## Mg1 Mn1 Se2 (#8)
r2SCAN results
remark: not the ground state
formation energy: -1.2 eV/atom

## Au2 Cu2 La1 (#139)
HSE06 results
formation energy: -0.4 eV/atom

## ordered Ba0.75Ca0.25Si2 (#155)
SCAN results
remark: doubtful: it includes the strain energy of another functional's geometry
formation energy: -0.4 eV/atom

## wurtz-stannite copper zinc silicon sulfide
optB88-vdW results
remark: doubtful: it includes the strain energy of another functional's geometry
formation energy: -0.7 eV/atom

## Br6 K2 Rb1 Sc1 (#146)
PBEsol results
formation energy: -1.9 eV/atom

## ordered AuGa0.5Al0.5O2 (#58)
optB88-vdW results
remark: doubtful: it includes the strain energy of another functional's geometry
formation energy: -1.7 eV/atom

## Ag2 Cd1 Se3 Si1 Te1 (#8)
HSE06 results
formation energy: -0.4 eV/atom

## chalcopyrite Ga0.5Al0.5N
RPA@r²SCAN results
formation energy: -1.1 eV/atom

## Cu2 Li1 Si1 (#225)
WC results
formation energy: -0.3 eV/atom

## Co4 Nb1 Rh1 (#216)
LDA results
remark: doubtful: it includes the strain energy of another functional's geometry
formation energy: -0.1 eV/atom

## CsLiHgF6 (P3m1)
LDA results
remark: doubtful: it includes the strain energy of another functional's geometry
formation energy: -1.9 eV/atom

## Pd1 Pt1 Te2 (#47)
LAK results
remark: doubtful: it includes the strain energy of another functional's geometry
formation energy: -0.4 eV/atom